When NbTe2I2 in P-1 (element: Nb) is calculated with r2SCAN+U+V, the mean U_LR (r2SCAN) is 3.39 eV and the mean linear-response V (metal–ligand, r2SCAN) is 0.20 eV.
When MnV2O3 in C2/m (element: V) is calculated with r2SCAN+U+V, the mean U_LR (r2SCAN) is 5.70 eV and the mean linear-response V (metal–ligand, r2SCAN) is 0.76 eV.
When K3VSe4 in Pnma, #62 (element: V) is calculated with r2SCAN+U+V, the mean U_LR (r2SCAN) is 5.17 eV and the mean linear-response V (metal–ligand, r2SCAN) is 0.32 eV.